Calculations on ordered TiTaSi0.25Ge0.75 [No. 38] (+2.4% biaxial strain in (100), no Poisson relaxation) with MACE-MPA-0 (machine-learned potential) yield an energy relative to the unstrained cell of 22.77 meV/atom and a mean in-plane stress, positive in tension of 8.319 GPa.

With GGA-PBEsol, we obtain for NbV2SiC4 [No. 156] a lowest optical phonon at the zone centre (negative if imaginary) of 84.61 cm⁻¹.

Calculations on MgCd2S3 [No. 164] (-0.5% equibiaxial strain in (0001)) with GGA-PBEsol yield a volume of 18.9 Å³/atom.

With HSE06 hybrid DFT, we obtain for La2NiAs2 [No. 139] a calculated band gap of 0.00 eV.